At the r2SCAN meta-GGA level, Lu3TlC (Pm-3m) shows a lattice constant a of 4.750 Å.
At the r2SCAN meta-GGA level, Fe_Co in ZrCoNiSn (F-43m) (1 out of 8) (remark: doubtful: the cells may be in different spin or electronic states, so their differences needn't come from the stated change) shows a lattice constant a of 6.297 Å, an average distance from the impurity site to the 8 nearest atoms of 2.719 Å and a relative change in mean atomic volume of 2.732 %.
At the r2SCAN meta-GGA level, Ti3Al (P63/mmc) shows a lattice constant a of 5.750 Å and a cell parameter along the c axis of 4.628 Å. When Ti3Al (P63/mmc) is measured, a = 5.735, c = 4.633 Å (α2, polycrystal, phase in two-phase Ti-Al alloy with about 1 at.% Cr and 0.5 at.% O, X-ray diffraction).
At the r2SCAN meta-GGA level, P_Te in Cu2AlTeSe2 (Cm) (1 out of 6) shows a lattice constant a of 6.858 Å, a unit cell dimension b of 11.82 Å, a cell parameter along the c axis of 6.654 Å, an average distance from the impurity site to the 4 nearest atoms of 2.313 Å and a relative change in mean atomic volume of -2.054 %.
At the r2SCAN meta-GGA level, O_N (site 4 of 4) in YSc6N7 (Immm) (1 out of 14) shows a lattice constant a of 3.213 Å, a unit cell dimension b of 4.567 Å, a cell parameter along the c axis of 22.55 Å, an average distance from the impurity site to the 6 nearest atoms of 2.305 Å and a relative change in mean atomic volume of -0.406 %.
According to r2SCAN meta-GGA, Ga_Sn (site 2 of 3) in ordered Sn0.1875Si0.8125 (Pm) (1 out of 6) has a lattice constant a of 6.914 Å, a unit cell dimension b of 3.916 Å, a cell parameter along the c axis of 13.11 Å, an average distance from the impurity site to the 4 nearest atoms of 2.430 Å and a relative change in mean atomic volume of -1.694 %.
At the r2SCAN meta-GGA level, I substituting for Br in Ba2P7Br (P21/m) (1 in 4) shows a lattice constant a of 6.383 Å, a unit cell dimension b of 6.942 Å, a cell parameter along the c axis of 12.03 Å, an average distance from the impurity site to the 14 nearest atoms of 3.774 Å and a relative change in mean atomic volume of 0.881 %.
According to r2SCAN meta-GGA, Pt substituting for Cu in MgLaCu2Si2 (C2/m) (1 in 8) has a lattice constant a of 7.203 Å, a unit cell dimension b of 4.158 Å, a cell parameter along the c axis of 7.168 Å, an average distance from the impurity site to the 7 nearest atoms of 2.589 Å and a relative change in mean atomic volume of 0.754 %.